DFT results

- ScInN2 (R-3m), Pb dopant on a Sc site, substitution level 1/7: PBE (remark: doubtful: it includes the strain energy of another functional's geometry) substitution energy E_sub 7.05 eV
- Ni5Au7AgIn3 (Amm2), Al dopant on an In site (next to 10 Au and 2 Ni), substitution level 1/6: PBE (remark: doubtful: it includes the strain energy of another functional's geometry) substitution energy E_sub -0.74 eV
- GaAl4P5 (Cm), Cd dopant on an Al site (site 1 of 4), substitution level 1/12: PET-MAD-S 1.6 (machine-learned potential) substitution energy E_sub 1.77 eV
- Heusler Co2MnSi (Fm-3m), Hg dopant on a Si site, substitution level 1/8: PW91 (remark: doubtful: it includes the strain energy of another functional's geometry) substitution energy E_sub 3.06 eV
- SrSnF4 (R-3m), O dopant on a F site (next to 3 Sn and 1 Sr), substitution level 1/16: PBEsol+D3(BJ) (remark: doubtful: it includes the strain energy of another functional's geometry) substitution energy E_sub 2.61 eV
- Mg3ZnO4 (Pm-3m), Ga dopant on a Zn site, substitution level 1/4: PBE substitution energy E_sub 1.07 eV
- ZrNb3C4 (R-3m), Hf dopant on a Zr site, substitution level 1/4: r2SCAN substitution energy E_sub -0.14 eV
- In3B2AlSb6 (P2), Ge dopant on a Sb site (next to 1 B), substitution level 1/12: r2SCAN substitution energy E_sub 0.42 eV
- TiMoCN (P3m1), B dopant on a C site (site 2 of 2), substitution level 1/8: r2SCAN substitution energy E_sub 0.84 eV
- Pt3NiGeSi3 (Pm), Ga dopant on a Si site (next to 2 Ge, 1 Ni and 5 Pt), substitution level 1/12: PET-OMAD-S (machine-learned potential) substitution energy E_sub -0.07 eV
- Sn4S5Se2Te (Cm), As dopant on a Se site, substitution level 1/4: SevenNet-l3i5 (machine-learned potential) substitution energy E_sub 0.99 eV
- TaNb2CN2 (P3m1), Pb dopant on a Nb site (next to 3 C and 3 N), substitution level 1/8: PBE substitution energy E_sub 6.32 eV